First-principles data

RPBE//r2SCAN+rVV10 run on Si(100)(2×1) with two Br atoms per dimer (one on each Si), etch step (*Si)2(*SiBr)SiBr + HCl(g) → (*Si)2SiBrCl + *SiHBr (HCl breaking the Si-Si dimer bond), 1.18 nm² surface cell (remark: r2SCAN+rVV10 missed its lab check on barriers) finished: activation barrier (from the adsorbed state) = 2.71 eV, transition-state energy (relative to the separated reactants) = 2.74 eV, reverse barrier = 1.35 eV, overall barrier (largest rise from any state to a later one) = 2.74 eV
DD-PBE0 on HSE06 geometries run on α-GaN, Ga_N center, net charge +2, S = 1 spin state, roughly trigonal (C_3v) finished: net spin on all the Ga atoms = 1.32 electrons, net spin on all the N atoms = 0.68 electrons
B2GP-PLYP-D3(BJ)//ωB97X-D3(BJ) run on gaseous CoH, name: cobalt monohydride (remark: not checked against measurements; spin-contaminated; an electronic state is unsure) finished: vertical ionization energy = 7.49 eV, adiabatic ionization energy = 7.50 eV, vertical electron affinity = 0.67 eV
ωB97M-V//ωB97X-D3(BJ) run on the gas-phase dissociation CF3CF=CH2 → CH2CFCF2 + F, parent molecule: 2,3,3,3-tetrafluoropropene (remark: not checked against measurements) finished: bond dissociation energy at 0 K = 5.00 eV
r2SCAN+rVV10 run on CaZrO3 crystallized in a perovskite lattice, (111) epitaxial film at a biaxial misfit strain of -2%, P21/c phase (remark: not checked against measurements) finished: share of O in the valence band edge = 0.96, share of Zr in the conduction band edge = 0.85, share of O in the conduction band edge = 0.08, share of Ca in the conduction band edge = 0.07
PBEsol ΔSCF on r2SCAN+rVV10 geometries run on β-Si3N4(0001) with 6.0 NH2 and 6.0 NH per nm², I atom (bonded to Ti; accepting an H bond from N; one of 4 alike) of intact adsorbed TiI4, coverage 0.67 per nm² (remark: not checked against measurements; a bond of the surface opens) finished: core-level I 3d5/2 binding-energy shift (relative to I bonded to Ti in gaseous titanium tetraiodide) = -3.56 eV
optB88-vdW//r2SCAN+rVV10 run on pristine (100) surface of TiN, reaction MoOF4 → MoOF3* + F* at a full inhibitor layer of acetylacetone (enol) (bound by Hacac → C5H7O2* + ½ H2; 3.4 per nm²), less one molecule per cell,, 1.78 nm² supercell (remark: not checked against measurements) finished: activation barrier (from the adsorbed state) = 0.10 eV
ωB97M-V/SMD//B3LYP-D4 with no outer waters run on aqueous [Sn(HO2)3(OH)3]²⁻, octahedral, singlet, ligand bound by 3 O, protonated at O ×3; ligand, in any protonation state: peroxide finished: lowest Wiberg bond order from Sn to the ligand's O = 0.41, highest Wiberg bond order from Sn to the ligand's O = 0.47, lowest Wiberg bond order from Sn to hydroxide = 0.51, highest Wiberg bond order from Sn to hydroxide = 0.57
hybrid DFT (HSE06) run on an O vacancy in amorphous In-Ga-Zn oxide (In:Ga:Zn = 1:1:4), mean over 4 sites with 4 Zn around the O site (remark: a learned potential made the glass; probably too shallow; leaves out levels buried in the valence band; some of its traps are shallow in r2SCAN, and may ionise in a larger cell) finished: filled Kohn-Sham defect level relative to the conduction band minimum (charge 0) = -1.49 eV
LAK on r2SCAN geometries run on amorphous Ga-Zn oxide (Ga:Zn = 1:1), O atom (bonded to 2 Ga and 1 Zn; 3.59 Å from the defect) at interstitial H (charge +1; as a hydroxyl; nearest metals Ga at 2.3 Å, Zn at 2.3 Å, Ga at 2.4 Å, Ga at 2.6 Å and Zn at 2.8 Å) (remark: such values missed their lab check; a learned potential made the glass) finished: quadrupole coupling C_Q of ¹⁷O = 5.46 MHz
transition-state theory on r2SCAN+rVV10 run on low-k organosilicate glass (SiCOH) with a 1:3 CH3:Si ratio (Si30C10O55H30 supercell), reaction Si-O + H2O → Si-OH + H-O of one molecule with one Si-O bond, for one representative 1.62 Å Si–O bond, attacked Si coordinated by 4 O, leaving O by 2 Si, Si–O–Si angle 132° (remark: not checked against measurements; the glass is a bond-switching model; may be several orders of magnitude too high; no tunnelling or back reaction) finished: log10 of the rate constant in s⁻¹ (once the molecule is beside the bond, 25 °C) = -20.0, log10 of the rate per bond in s⁻¹ (in equilibrium with the gas at 1 bar, 25 °C) = -20.2
r2SCAN+rVV10//rev-vdW-DF2 run on adsorbed RuH on the Ru/Si-terminated (110) surface of CsCl-type RuSi (remark: the same calculation in rev-vdW-DF2 missed its lab check) finished: formation energy (against Ru(s) and H2(g)) = 1.30 eV
B2GP-PLYP-D3(BJ)//ωB97X-D3(BJ) run on the gas-phase dissociative electron attachment e⁻ + TeO(OH)2 → Te(OH)2 + O⁻ (remark: not checked against measurements) finished: thermochemical threshold energy at 0 K = 2.74 eV
B2GP-PLYP-D3(BJ)//ωB97X-D3(BJ) run on gaseous C2H5, name: ethyl radical (remark: not checked against measurements) finished: vertical ionization energy = 8.50 eV
PBEsol on rescaled r2SCAN geometries run on NiAl (Pm-3m, #221), self-supporting film (orientation (111), thickness 0.74 nm), 9 atomic planes, Al termination on each side, ordered F adsorption on the top surface at 7.1 atoms nm⁻² (remark: not checked against measurements) finished: adsorption energy per F atom (against ½ F2, negative if bound, without zero-point energy) = -4.27 eV
HSE06 on r2SCAN geometries run on amorphous In-Ga-Zn-O (In:Ga:Zn = 10:1:1), O atom (bonded to 3 In; 3.26 Å from the defect) at an O vacancy holding two H (charge 0; as two H on metals; the missing O was bonded to 3 In and 1 Zn; nearest metals In at 2.1 Å, In at 2.2 Å, Zn at 2.3 Å, In at 3.1 Å and In at 3.2 Å) (remark: such values missed their lab check; a learned potential made the glass) finished: quadrupole coupling C_Q of ¹⁷O = 4.04 MHz
r2SCAN-D4//ωB97X-D3(BJ) run on dissociative electron attachment to gas-phase IrF2(NH2) producing IrF2⁻ and NH2 (remark: not checked against measurements) finished: thermochemical threshold energy at 0 K = 0.14 eV
HISS run on c-In2O3, Bi_In center, In site surrounded by 6 O atoms averaging 2.19 Å away, m_tot(q = +2) = 0 μB, m_tot(q = +1) = 1 μB, q = +2 not in its ground-state configuration (remark: the host also self-traps holes; such values missed their lab check) finished: emission width at 0 K (hole capture at charge +1) = 0.58 eV
r2SCAN on r2SCAN+rVV10 geometries run on amorphous SiO2 with a surface OH density of 4.1 nm⁻², surface O atom (bonded to H and Si, and to Al of the adsorbate; 0.5 Å below the adsorbate-free surface's top heavy atom) beside the adsorbed product of the step O-H* + O-AlMeCl* → (O)2AlCl* + CH4 (earlier: AlMe2Cl monomer binds at O-H and loses Me as CH4), θ = 0.69 nm⁻² (remark: one small patch, and a learned potential made the glass; the surface is metastable, as it has a lower form; the product may have lower forms) finished: Bader charge of O (ground state) = -1.50 e, Bader charge of O (with the core hole, counting its charge) = -0.92 e
hybrid DFT (HSE06) run on o-Hf0.5Zr0.5O2(100) on a-Al2O3, Hf atom (bonded to 7 O at 2.04 to 2.29 Å; 6.4 Å into the orthorhombic Hf0.5Zr0.5O2 from the interface) in a stack (remark: one small model of the interface; the alloy is an ordered stand-in) finished: intrinsic-atomic-orbital (IAO) charge of Hf (ground state) = 1.55 e
DFT (PBEsol) run on β-Ga2O3 (C2/m), threefold (two octahedral Ga neighbors) O site finished: distance from O to Ga (the nearest Ga) = 1.84 Å, stretching force constant between O and Ga (the nearest Ga) = 12.4 eV/Å², distance from O to Ga (the 2nd to 3rd nearest Ga) = 1.95 Å, stretching force constant between O and Ga (the 2nd to 3rd nearest Ga) = 5.7 eV/Å²
PBE0-D3(BJ) run on gas-phase reaction NiF2 + SiH4 → NiHF + SiH3F finished: magnitude of the transition state's imaginary frequency = 265 cm-1, Si-H distance in the transition state (breaking bond) = 1.743 Å, Ni-F distance in the transition state (breaking bond) = 1.902 Å, Ni-H distance in the transition state (forming bond) = 1.615 Å, F-Si distance in the transition state (forming bond) = 1.831 Å
r2SCAN+rVV10 run on amorphous phase of MgSiO3, reaction Si-O + NH3 → Si-NH2 + H-O of one molecule with one Si-O bond, at a representative 1.61 Å Si–O bond, attacked Si coordinated by 4 O, leaving O by 1 Si and 3 Mg at 82°, 99° and 113° to the bond (remark: a learned potential made the glass; other bonds change too; the attacked bond doesn't fully break) finished: zero-point correction to the transition-state energy (relative to the free gas and the empty glass) = 0.01 eV, zero-point correction to the reaction energy (from the free gas and the empty glass) = 0.13 eV
transition-state theory with Eckart tunneling on PW6B95-D3(BJ)//ωB97X-D3(BJ) run on MoO2Br2 + HCOOH → MoO2(HCOO)Br + HBr (gas-phase protonolysis) (remark: the same calculation in ωB97M-V missed its lab check on rates) finished: log10 of the rate constant in cm³ molecule⁻¹ s⁻¹ (100 °C, high-pressure limit) = -20.9, log10 of the rate constant in cm³ molecule⁻¹ s⁻¹ (200 °C, high-pressure limit) = -19.6, log10 of the rate constant in cm³ molecule⁻¹ s⁻¹ (300 °C, high-pressure limit) = -18.7, log10 of the rate constant in cm³ molecule⁻¹ s⁻¹ (400 °C, high-pressure limit) = -18.0
PBEsol on r2SCAN+rVV10 geometries run on metal-ferroelectric-metal stack of (001)-oriented P4mm PbTiO3 and Pt(001) electrodes at zero bias, 17 cation planes thick, ending in PbO, fcc Pt strained to fit the film, abrupt single-domain model, with Sr in place of all the outermost cations at its top interface, polarized toward the top interface (remark: the same calculation in HSE06 missed its lab check; carriers spilled into the film in r2SCAN+rVV10, so barriers and fields reflect a pinned band edge, not the interface) finished: electron barrier (interface that the polarization points away from) = 0.95 eV, electron barrier (interface that the polarization points toward) = -0.30 eV, hole barrier (interface that the polarization points away from) = 0.68 eV, hole barrier (interface that the polarization points toward) = 1.93 eV
LC-ωPBE-D3(BJ)/SMD//B3LYP-D4 with no outer waters run on aqueous conversion of [CdCl2(H2O)4] (octahedral, singlet) to [CdCl2(H2O)2] (tetrahedral, singlet), balancing H2O in the liquid state (remark: not checked against measurements) finished: standard Gibbs energy change at 25 °C = -16.7 kJ/mol
ωB97M-V/SMD//B3LYP-D4 run on the aqueous cleavage of the Si-N bond of Si(OSi(OH)3)(OH)2-NHSiH3 (a cluster model of nitride with silica on it) by acid hydrolysis with H3O⁺, 3 further explicit waters, etchant at 1 mol/L, associative path (remark: this method missed its lab check; ωB97M-V's Si-N barriers are far below those from measured etch rates) finished: Gibbs energy barrier at 25 °C (largest rise from the reactants or any minimum reached first) = 42.1 kJ/mol, log10 of the Eyring rate per bond in s⁻¹ (25 °C, 1 mol/L of etchant) = 5.4, log10 of the second-order Eyring rate constant per bond in L mol⁻¹ s⁻¹ (25 °C, dilute limit) = 5.4
HSE06 on r2SCAN geometries run on a-InGaZnO4 (cooling rate 3 K/ps), O atom (bonded to 2 In and 1 Ga; 3.80 Å from the defect) at interstitial H (charge +1; as a hydroxyl; nearest metals Ga at 2.3 Å, Zn at 2.4 Å, Zn at 2.5 Å, Ga at 2.6 Å and Zn at 3.2 Å) (remark: such values missed their lab check; a learned potential made the glass) finished: quadrupole coupling C_Q of ¹⁷O = 4.36 MHz
rev-vdW-DF2 run on one Re atom on a perfect, vacancy-free 1H-TaS2 ML sheet (freestanding) (remark: not checked against measurements) finished: barrier to pass through the sheet from where it lands = 2.78 eV
RPBE//rev-vdW-DF2 run on reaction NH* + O* → OH* + N* on Mo(321) (remark: not checked against measurements) finished: reaction energy (each species adsorbed separately) = 0.38 eV
transition-state theory on rev-vdW-DF2//r2SCAN+rVV10 run on bare W(110), reaction Hf(NMe2)4 → C8H23HfN4* + H* (by C-H scission; Hf(NMe2)4 = tetrakis(dimethylamido)hafnium) at a full inhibitor layer of acetic acid (bound by AcOH → C2H3O2* + ½ H2; 7.4 per nm²), 1.48 nm² cell, gas at 10 Pa (remark: not checked against measurements; the inhibitors move aside, over an unknown barrier; with estimated vibrations) finished: Arrhenius activation energy of the reaction from the adsorbed state (250 °C) = 2.75 eV, log10 of the rate constant of the reaction from the adsorbed state in s⁻¹ (250 °C) = -18.0, log10 of the reverse rate constant in s⁻¹ (250 °C) = 1.4, log10 of the reaction probability per collision (250 °C) = -33.3
a collision-limit estimate on ωB97M-V//PBE0-D3(BJ) run on gas-phase reaction Co(guan)3 → Co(guan)2 + guan, guan: N,N'-diisopropyl-2-dimethylamidoguanidinato (remark: not checked against measurements; the functionals disagree widely; a ground state's spin is unsure; at the collision or kT/h limit) finished: log10 of an upper bound on the high-pressure rate constant in s⁻¹ (400 °C) = 13.1